DFT results

Crystal  Functional  E_form [eV/atom]
CdSc2S4 thiospinel  r²SCAN0  -1.94